Simulation summary

| Formula | Space group | Functional | Spectral reflectance R(λ) at 450 nm [%] | Spectral reflectance R(λ) at 550 nm [%] | Spectral reflectance R(λ) at 633 nm [%] | Spectral reflectance R(λ) at 650 nm [%] |
|---|---|---|---|---|---|---|
| AgNiS4 | P2/c | DFT-r2SCAN | 29 | 31 | 33 | 33 |
| HfMn<sub>2</sub> intermetallic | P6<sub>3</sub>/mmc | DFT-r2SCAN | 53 | 56 | 58 | 59 |
| La<sub>6</sub>CN<sub>3</sub>F<sub>2</sub> | C2/m | DFT-r2SCAN | 13 | 17 | 24 | 27 |
| V12MoRu3 | P4/mmm | DFT-r2SCAN | 56 | 62 | 63 | 63 |
| Y<sub>2</sub>NiPt intermetallic | Pmc2<sub>1</sub> | DFT-r2SCAN | 51 | 55 | 54 | 54 |
| Y<sub>7</sub>Rh<sub>2</sub>Se<sub>2</sub> (yttrium rhodium selenide) | Imm2 | DFT-r2SCAN | 36 | 39 | 46 | 47 |
| CaCuGa<sub>5</sub> intermetallic | P4/mmm | DFT-r2SCAN | 75 | 76 | 74 | 73 |
| Y<sub>8</sub>PtIn<sub>2</sub> intermetallic | C2/m | DFT-r2SCAN | 46 | 52 | 57 | 57 |
| Y<sub>2</sub>Rh<sub>2</sub>Ge (yttrium rhodium germanide) | C2/c | DFT-r2SCAN | 47 | 49 | 50 | 52 |
| Hf<sub>2</sub>PtZn intermetallic | Amm2 | DFT-r2SCAN | 44 | 57 | 55 | 54 |
| Pd<sub>2</sub>PtGa<sub>2</sub> intermetallic | Cmc2<sub>1</sub> | DFT-r2SCAN | 52 | 50 | 56 | 57 |
| Sc<sub>4</sub>NiPt<sub>5</sub> intermetallic | C2/m | DFT-r2SCAN | 51 | 52 | 53 | 54 |
| Ba<sub>3</sub>Rh<sub>4</sub>In<sub>4</sub> intermetallic | I-43m | DFT-r2SCAN | 48 | 42 | 48 | 51 |
| Sc<sub>2</sub>V<sub>2</sub>C<sub>3</sub> (scandium vanadium carbide) | C2/m | DFT-r2SCAN | 36 | 44 | 48 | 48 |
| PrRu4Sb12 | Im-3 | DFT-r2SCAN | 54 | 50 | 49 | 49 |
| Ba<sub>3</sub>Zn<sub>2</sub>Sb<sub>4</sub> (barium zinc antimonide) | C2/m | r²SCAN+rVV10 | 43 | 44 | 41 | 40 |
| NbW intermetallic | Fd-3m | DFT-r2SCAN | 54 | 56 | 58 | 59 |
| MgZr<sub>2</sub>In intermetallic | I4/mmm | DFT-r2SCAN | 48 | 48 | 48 | 49 |
| Ta<sub>11</sub>W intermetallic | Cmmm | DFT-r2SCAN | 43 | 39 | 47 | 52 |
| MoW<sub>3</sub>Te<sub>2</sub>Se<sub>4</sub>S<sub>2</sub> | P3m1 | r²SCAN+rVV10 | 44 | 41 | 41 | 40 |
| ScPd<sub>6</sub>Tl intermetallic | P4/mmm | DFT-r2SCAN | 63 | 57 | 57 | 58 |
| Sc<sub>3</sub>Ir<sub>2</sub>Zn intermetallic | P4/mmm | DFT-r2SCAN | 40 | 48 | 58 | 59 |
| ScAuSb<sub>2</sub> (scandium gold antimonide) | Cm | DFT-r2SCAN | 52 | 59 | 63 | 63 |
| YMg<sub>5</sub>Pt intermetallic | Cmcm | DFT-r2SCAN | 68 | 71 | 72 | 73 |
| Y<sub>3</sub>Pt<sub>4</sub>Sn<sub>4</sub> intermetallic | Immm | DFT-r2SCAN | 42 | 48 | 47 | 47 |
| Y4ZnPSe2 | P2/m | DFT-r2SCAN | 30 | 30 | 34 | 36 |
| Sr3Zn2Ga | P4/mmm | DFT-r2SCAN | 63 | 62 | 63 | 63 |
| WPd<sub>2</sub>Ag intermetallic | P4/mmm | DFT-r2SCAN | 53 | 54 | 61 | 62 |
| IrCu<sub>4</sub>Zn<sub>4</sub> intermetallic | I4/mmm | DFT-r2SCAN | 58 | 67 | 67 | 67 |
| Y2ScRhAl3Si2 | Amm2 | DFT-r2SCAN | 51 | 47 | 50 | 49 |
| Ru<sub>5</sub>Ti<sub>2</sub>SiB<sub>2</sub> | P4/mbm | DFT-r2SCAN | 52 | 53 | 55 | 55 |
| BaBi<sub>3</sub> intermetallic | C2/m | r²SCAN+rVV10 | 56 | 55 | 53 | 53 |